Simulation summary

Formula  System  Method  Remark  Result
polar orthorhombic (Pca21) Hf0.5Zr0.5O2 with Y on 6.25% of the cation sites and compensating vacancies on 1.56% of the O sites  (111) film at +3% biaxial strain, one quasi-random Hf15Zr15Y2O63 cell, lowest unconstrained path found for polarization reversal in 32 formula units  HSE06 on r²SCAN+rVV10 geometries  not checked against measurements  energy barrier for polarization reversal 4.2 meV per formula unit
polar Pca2₁ phase of Hf₀.₅Zr₀.₅O₂ with 6.25 cat.% Sc and compensating vacancies on 1.56% of O sites  (001) film biaxially strained by -3%, one Hf₁₅Zr₁₅Sc₂O₆₃ SQS, P reversal in 32 f.u., lowest path found, path unconstrained  r2SCAN  not checked against measurements; the path passes a structure below both polar states  energy barrier for polarization reversal 25.9 meV per formula unit
polar Pca2₁ phase of Hf₀.₅Zr₀.₅O₂ with 3.12 cat.% Mg and compensating vacancies on 1.56% of O sites  (111) film, +2% biaxial strain, Zr₁₆Hf₁₅MgO₆₃ SQS cell, homogeneous polarization switching via Pbcm with O crossing the cation planes  PBEsol  not checked against measurements  energy barrier for polarization reversal 153.7 meV per formula unit; ΔE between final and initial polarization states, E_final − E_initial, with dopants kept on their original sites -1.9 meV per formula unit; spontaneous polarisation along c, taken as half the switched charge 69.5 μC cm⁻²
wurtzite AlN with B on 8.33% of the cation sites  (0001) film at -2% biaxial strain, one quasi-random Al44B4N48 cell, lowest unconstrained path found for polarization reversal in 48 formula units  PBEsol  not checked against measurements  energy barrier for polarization reversal 91.2 meV per formula unit
Dy-doped wurtzite AlN with Dy on 8.33% of cation sites  cell relaxed to zero stress, single Al₄₄Dy₄N₄₈ SQS, all units switched together via the layered hexagonal phase  r²SCAN+rVV10  not checked against measurements  energy barrier for polarization reversal 223.3 meV per formula unit; ΔE between final and initial polarization states, E_final − E_initial, with dopants kept on their original sites 0.6 meV per formula unit; spontaneous polarisation along c, taken as half the switched charge 127.4 μC cm⁻²
wurtzite Al0.75Sc0.25N with Y on 4.17% of the cation sites  stress-free, one quasi-random Al34Sc12Y2N48 cell, uniform polarization reversal through the layered hexagonal structure  PBEsol  not checked against measurements  energy barrier for polarization reversal 93.6 meV per formula unit; ΔE between final and initial polarization states, E_final − E_initial, with dopants kept on their original sites 6.5 meV per formula unit
polar Pca2₁ phase of Hf₀.₅Zr₀.₅O₂ with 6.25 cat.% Al and compensating vacancies on 1.56% of O sites  (001) film, -2% biaxial strain, Hf₁₅Zr₁₅Al₂O₆₃ SQS cell, homogeneous polarization switching via Pbcm with O crossing the cation planes  LDA  not checked against measurements  energy barrier for polarization reversal 119.9 meV per formula unit; ΔE between final and initial polarization states, E_final − E_initial, with dopants kept on their original sites 13.9 meV per formula unit; spontaneous polarisation along c, taken as half the switched charge 71.4 μC cm⁻²
silicon-doped wurtzite GaN (12.5% of the cation sites) with 4.17% compensating cation vacancies  cell relaxed to zero stress, single Ga₄₀Si₆N₄₈ SQS, all units switched together via the layered hexagonal phase  r2SCAN  not checked against measurements  energy barrier for polarization reversal 439.0 meV per formula unit; ΔE between final and initial polarization states, E_final − E_initial, with dopants kept on their original sites 8.8 meV per formula unit; spontaneous polarisation along c, taken as half the switched charge 136.3 μC cm⁻²
polar orthorhombic (Pca21) Hf0.25Zr0.75O2 with uncompensated vacancies on 1.56% of the O sites  stress-free, one quasi-random Zr24Hf8O63 cell, uniform polarization reversal with oxygen crossing the cation planes, through Pbcm  r²SCAN+rVV10  not checked against measurements  energy barrier for polarization reversal 129.1 meV per formula unit; ΔE between final and initial polarization states, E_final − E_initial, with dopants kept on their original sites 0.6 meV per formula unit; spontaneous polarisation along c, taken as half the switched charge 65.8 μC cm⁻²
Pca2_1 HfO₂:(Al,Gd) with 3.12% Al and 3.12% Gd on the cation sublattice and 1.56% charge-compensating V_O on the O sublattice  fully relaxed, one Hf₃₀AlGdO₆₃ SQS, uniform shift-across (SA) switching path through Pbcm, O passing through the cation planes  HSE06 on r²SCAN+rVV10 geometries  not checked against measurements  energy barrier for polarization reversal 174.9 meV per formula unit
wurtzite GaN with Sc on 33.3% of the cation sites, with the dopants filling adjacent basal planes in turn  stress-free, Ga32Sc16N48 cell, uniform polarization reversal through the layered hexagonal structure  r2SCAN  not checked against measurements  energy barrier for polarization reversal 239.4 meV per formula unit; ΔE between final and initial polarization states, E_final − E_initial, with dopants kept on their original sites -3.1 meV per formula unit
polar Pca2₁ phase of Hf₀.₅Zr₀.₅O₂ with 6.25 cat.% La and compensating vacancies on 1.56% of O sites  (111) thin film, in-plane biaxial strain +2%, one Hf₁₅Zr₁₅La₂O₆₃ quasirandom supercell, homogeneous ferroelectric switching with the path passing through the tetragonal polymorph  r²SCAN+rVV10  not checked against measurements; the tetragonal structure is distorted  energy barrier for polarization reversal 42.7 meV per formula unit; ΔE between final and initial polarization states, E_final − E_initial, with dopants kept on their original sites 33.9 meV per formula unit; spontaneous polarisation along c, taken as half the switched charge 41.8 μC cm⁻²; out-of-plane spontaneous polarization 23.8 μC cm⁻²
wurtzite AlN doped with La (16.7% of all cation sites), with the dopants restricted to alternating c-planes  zero stress, Al₄₀La₈N₄₈ supercell, lowest-energy unconstrained polarization switching path found for 48 formula units  r²SCAN+rVV10  not checked against measurements  energy barrier for polarization reversal 59.1 meV per formula unit
wurtzite AlN with Mg on 4.17% of the cation sites and V on 2.08% of the cation sites  stress-free, one quasi-random Al45Mg2VN48 cell, uniform polarization reversal through the layered hexagonal structure  r2SCAN  not checked against measurements  energy barrier for polarization reversal 203.4 meV per formula unit; ΔE between final and initial polarization states, E_final − E_initial, with dopants kept on their original sites 0.8 meV per formula unit; spontaneous polarisation along c, taken as half the switched charge 133.3 μC cm⁻²
polar orthorhombic (Pca21) ZrO2 with Ge on 3.12% of the cation sites and uncompensated vacancies on 1.56% of the O sites  stress-free, one quasi-random Zr31GeO63 cell, uniform polarization reversal with oxygen crossing the cation planes, through Pbcm  PBEsol  not checked against measurements  energy barrier for polarization reversal 129.2 meV per formula unit; ΔE between final and initial polarization states, E_final − E_initial, with dopants kept on their original sites -0.1 meV per formula unit; spontaneous polarisation along c, taken as half the switched charge 67.8 μC cm⁻²
polar orthorhombic (Pca21) HfO2 with Ba on 3.12% of the cation sites and compensating vacancies on 1.56% of the O sites  (001) film at +1% biaxial strain, one quasi-random Hf31BaO63 cell, lowest unconstrained path found for polarization reversal in 32 formula units  HSE06 on r²SCAN+rVV10 geometries  not checked against measurements; the path passes a structure below both polar states  energy barrier for polarization reversal 36.2 meV per formula unit